DFT results

hexagonal SrIn2N2 (space group P6_3/mmc) was studied in HSE06 with spin–orbit coupling, where its 600 K thermoelectric power (TEP) without doping equals -481 uV/K and its 900 K thermoelectric power (TEP) without doping equals -366 uV/K. Within HSE06 with spin–orbit coupling, monoclinic CuZnGaSe3 (space group Cm) is found to have a Seebeck coefficient S of the undoped material in its most conductive direction at 600 K of -240 uV/K, a Seebeck coefficient S of the undoped material in its most conductive direction at 900 K of -156 uV/K, an undoped Seebeck coefficient along the second-best conducting direction at 600 K of -770 uV/K, an undoped Seebeck coefficient along the second-best conducting direction at 900 K of -514 uV/K, a S (undoped, third-best conducting axis, 600 K) of -1029 uV/K and a S (undoped, third-best conducting axis, 900 K) of -699 uV/K.